HISS run on Pb₃In₂Se₃Cl₂ (R3m) finished: calculated HISS band gap = 0.76 eV, calculated HISS minimum direct gap minus fundamental gap = 0.06 eV
HISS run on Na2ZnTe2 (Ibam) finished: calculated HISS band gap = 2.63 eV, calculated HISS minimum direct gap minus fundamental gap = 0.54 eV
HISS run on BaSrCu4O4 (I-4m2) finished: calculated HISS band gap = 3.39 eV, calculated HISS minimum direct gap minus fundamental gap = 0.13 eV
HISS run on CaAl2Te4 (I-4) finished: calculated HISS band gap = 3.32 eV, calculated HISS minimum direct gap minus fundamental gap = 0.06 eV